formula  space group  case  method  ionization energy [eV]  measured
LaYO₃(112̄0) surface  P3m1  7.6 Å film  HSE06@PBE  5.36  -
Ge₂SiN₄(010) surface  P2₁/m  6.0 Å film  PBEsol  6.24  -
ordered LiCl₀.₇₅Br₀.₂₅(010) surface  C2/m  9.1 Å film  r2SCAN  6.71  -
thortveitite-type Cd₂V₂O₇(110) surface  -  5.5 Å film  B3LYP  8.50  -
GeBi₂Te₄  R3̄m  2D sheet, 1 layer  HSE06  5.61  -
ZrO₂(100) surface  P4₂/nmc  3.6 Å film  r2SCAN  6.54  -
ordered Mg₀.₅Zn₀.₅O(112̄0) surface  P3m1  9.8 Å film  PBEsol  5.73  -
galena (PbS)  Fm3̄m  (001) face, 11.8 Å film  PBE  4.48  PbS (Fm-3m): ionisation energy 5 eV (photoemission threshold)